formula; symmetry; method; result; experimental value
Se2O2F2; C2; r²SCAN and r²SCAN+rVV10; "index of refraction (polarization at polar angle 8° from z, azimuth 180° from x) 1.838; n (E ∥ b) 1.893; index of refraction (polarization at polar angle 82° from z, azimuth 0° from x) 2.280"; -
yttrium indium sulfide (YInS3); Ama2; r²SCAN and r²SCAN+rVV10; "na 2.334; n (E ∥ b) 2.059; refractive index for light polarized along the c axis 2.351"; -
Ca5(BO3)3F; Cm; r²SCAN; "index of refraction (polarization at polar angle 23° from z, azimuth 180° from x) 1.640; n (E ∥ b) 1.676; index of refraction (polarization at polar angle 67° from z, azimuth 0° from x) 1.692"; -
scandium tantalate; Pnc2; r²SCAN; "na 2.204; n (E ∥ b) 2.195; refractive index for light polarized along the c axis 2.127"; -
chalcopyrite silver aluminum sulfide; I-42d; r²SCAN; "refractive index n⊥ for polarisation normal to c 2.320; refractive index for light polarized along the c axis 2.243"; refractive index 2.3 (chalcopyrite)
scandium tungsten nitride (ScWN3); R3c; r²SCAN; "refractive index n⊥ for polarisation normal to c 3.521; refractive index for light polarized along the c axis 3.006"; -
lanthanum indium oxide (La3InO6); Cmc21; r²SCAN; "na 2.024; n (E ∥ b) 2.043; refractive index for light polarized along the c axis 2.085"; -
SnO; Pca21; r²SCAN; "na 2.488; n (E ∥ b) 2.466; refractive index for light polarized along the c axis 2.504"; SnO (P4/nmm): refractive index 2.78 (at 589 nm)